Calculated properties

Task: estimate the HSE06 ΔSCF on r2SCAN+rVV10 geometries result for an F atom (bonded to La of the surface; accepting 3 H bonds from O) of reacted F2 (split into 2 × F (on La)) on hydroxylated (0001) slab of hexagonal La2O3 (OH coverage: 10.0 nm⁻²) (θ = 0.83 nm⁻²) (remark: not checked against measurements; one of several forms of this termination; the surface is metastable, as it has a lower form; other products may be lower; a little less sure, as it converged slowly).
Answer: F 1s binding energy minus that of F bonded to F in gaseous F2 -10.28 eV

Q: What does HSE06 ΔSCF on r2SCAN geometries give for a nearest-neighbor F_O–Zr_Hf pair in monoclinic HfO2 (charge +1, on the O site with 3 Hf at 2.04 to 2.14 Å, atom: F with 2 Hf at 2.15 to 2.18 Å, 1 Zr at 2.30 Å and 6 O at 2.50 to 2.78 Å, part of the defect) (remark: such values missed their lab check, which had only other elements)?
A: The F 1s core-level shift with respect to F_O in the +1 charge state is -0.03 eV.

Q: What does PBEsol ΔSCF on r2SCAN+rVV10 geometries give for an F atom (bonded to C, and to Ti of the surface) of intact adsorbed hexafluoroacetylacetone (enol) on TiO2(101) (anatase, clean surface) (θ = 0.86 nm⁻²) (remark: not checked against measurements; at best metastable, as a reacted form is lower)?
A: The ΔEB(F 1s) vs. Hhfac(g) (F bound to C, 1.32 Å from its heavy neighbor) is -1.59 eV.

Q: What does PBEsol ΔSCF on r2SCAN+rVV10 geometries give for an F atom (bonded to Ta of the surface) of reacted CH3F (split into CH3 (on Ta) and F (on Ta)) on clean cubic TaN(100) in a distorted geometry (θ = 0.65 nm⁻²) (remark: not checked against measurements; the thin slab distorts; the surface is metastable, as it has a lower form; the slab is probably too thin, so it may be 0.4 eV off; other products may be lower)?
A: The F 1s BE shift (after adding the work function of the surface without adsorbates, reference: F attached to C in CH3F vapor) is -5.18 eV.

Task: estimate the PBEsol ΔSCF on r2SCAN+rVV10 geometries result for an F atom (in F5Mo; bonded to Mo; F-Mo 1.85 Å; one of 2 alike) of reacted MoF6 (split into F5MoO (with O from the slab, on Zn) and F (on Zn)) on wurtzite (B4) ZnO with a bare (10-10) surface (θ = 0.75 nm⁻²) (remark: not checked against measurements; other products may be lower; less sure, as electrons probably drifted into a level that the hole pulls down).
Answer: ΔBE(F 1s) vs. F bonded to Mo in MoF6(g) -2.66 eV

Task: estimate the HSE06 ΔSCF on r2SCAN+rVV10 geometries result for an F atom (in ClF, which has no bond to the surface; bonded to Cl; accepting an H bond from O) of reacted ClF3 (split into ClF (with no bond to the surface) and 2 × F (on Ge)) on Ge(100)-(2×1), with one OH and one H on each dimer, and every OH on the same side of the row (coverage 0.78 per nm²) (remark: not checked against measurements; other products may be lower; less sure, as electrons probably drifted into a level that the hole pulls down; a charge-transfer final state, so the main line may lie higher).
Answer: F 1s BE shift from the 3-atom average of F bonded to Cl in gas-phase ClF3 -3.26 eV

Q: What does PBEsol ΔSCF on r2SCAN+rVV10 geometries give for an F atom (bonded to Ta, and to Ru of the surface; one of 2 alike) of intact adsorbed TaF5 on clean RuAl(110) (θ = 1.00 nm⁻²) (remark: not checked against measurements)?
A: The ΔEB(F 1s) + Φ(adsorbate-free surface), relative to the average over 5 F bonded to Ta in gaseous TaF5 is -3.88 eV.

Task: estimate the HSE06 ΔSCF on r2SCAN geometries result for a nearest-neighbor F_O–Y_Ge pair in α-quartz GeO2 (charge 0, atom: F with 1 Ge at 1.82 Å and 1 Y at 2.21 Å, part of the defect) (remark: such values missed their lab check, which had only other elements).
Answer: F 1s core-level shift with respect to F_O in the +1 charge state -1.33 eV

Task: estimate the HSE06 ΔSCF on r2SCAN geometries result for a nearest-neighbor Ca_Ga–F_N pair in wurtzite GaN [P63mc] (charge -1, atom: F with 2 Ga at 1.88 to 2.11 Å and 1 Ca at 2.14 Å, part of the defect) (remark: such values missed their lab check, which had only other elements).
Answer: F 1s core-level shift with respect to F_N in the +2 charge state -2.47 eV

Q: What does HSE06 ΔSCF on r2SCAN+rVV10 geometries give for an F atom (bonded to 2 In of the surface) of reacted SiF4 (split into F3Si (on O) and F (on In)) on pristine bixbyite-type In2O3(111) (θ = 0.56 nm⁻²) (remark: not checked against measurements; other products may be lower)?
A: The ΔBE(F 1s) vs. F bonded to Si in SiF4(g) is -5.99 eV.

Q: What does RPBE ΔSCF on r2SCAN+rVV10 geometries give for an F atom (bonded to Al and Ni of the surface; one of 2 alike) of reacted SF4 (split into S (on Al and Ni), 2 × F (on Al and Ni) and 2 × F (on Al)) on clean NiAl(110) (θ = 1.08 nm⁻²) (remark: not checked against measurements; other products may be lower)?
A: The ΔEB(F 1s) + Φ(adsorbate-free surface), relative to the average over 4 F bonded to S in gaseous SF4 is -4.96 eV.

Task: estimate the RPBE ΔSCF on r2SCAN+rVV10 geometries result for an F atom (in HF, which has no bond to the surface; bonded to H; donating an H bond to O) of reacted ClF3 (split into Cl (on Ti), 2 × F (on Ti) and HF (with H from the slab, with no bond to the surface)) on TiN(111) slab capped by a complete O plane in place of the next N plane, with one O–H bond per three capping O atoms (θ = 1.08 nm⁻²) (remark: not checked against measurements; an idealized termination; other products may be lower).
Answer: ΔEB(F 1s) + Φ(adsorbate-free surface), relative to the average over 3 F bonded to Cl in gaseous ClF3 -4.06 eV